TM run on NbPtGe (niobium platinum germanide) (space group No. 62), (001) facet, t_film = 7.5 Å (remark: doubtful: it includes the strain energy of another functional's geometry) finished: surface formation energy = 2.25 J/m²
HSEsol run on Co-Pd-Ni compound Co₆PdNi (space group No. 156), (112̄0) facet, t_film = 3.8 Å (remark: doubtful: it includes the strain energy of another functional's geometry) finished: surface formation energy = 1.82 J/m²
DFT-HSE06 run on barium carbide (010) (space group No. 15), t_film = 9.4 Å finished: surface formation energy = 0.63 J/m²
r2SCAN+SOC run on Fr2RbNbTe4 (space group I-42m), (100) surface, 18.4 Å film (remark: doubtful: it includes the strain energy of another functional's geometry) finished: surface formation energy = 0.11 J/m²
r2SCAN+D3(BJ)+SOC run on In₃Ga₂As₃Sb₂ (100) (space group No. 44), t_film = 6.5 Å (remark: doubtful: it includes the strain energy of another functional's geometry) finished: surface formation energy = 0.66 J/m²
DFT-r2SCAN run on ordered GaAs₀.₈Sb₀.₂ (100) (space group No. 119), t_film = 4.1 Å finished: surface formation energy = 0.53 J/m²
DFT-HSE06 run on Cd₃HgS₃Se (010) (space group No. 8), t_film = 4.2 Å finished: surface formation energy = 0.24 J/m²
vdW-DF3-opt1 run on Sc2O (space group P-3m1), (11-20) surface, 8.0 Å film (remark: doubtful: it includes the strain energy of another functional's geometry) finished: surface formation energy = 1.43 J/m²
r2SCAN+SOC run on Hf₂TaC₂N (112̄0) (space group No. 156), t_film = 8.0 Å (remark: doubtful: it includes the strain energy of another functional's geometry) finished: surface formation energy = 3.34 J/m²
MS-B86bl run on Ti-Pt-Al compound TiPt₂Al (space group No. 123), (110) facet, t_film = 6.0 Å (remark: doubtful: it includes the strain energy of another functional's geometry) finished: surface formation energy = 1.86 J/m²
vdW-DF-cx run on Sc-Ni-Sn compound ScNiSn (space group No. 216), (110) facet, t_film = 8.6 Å (remark: doubtful: it includes the strain energy of another functional's geometry) finished: surface formation energy = 1.52 J/m²
r2SCAN+D3(BJ)-ATM+SOC run on CaYIr (space group F-43m), (110) surface, 7.1 Å film (remark: doubtful: it includes the strain energy of another functional's geometry) finished: surface formation energy = 1.14 J/m²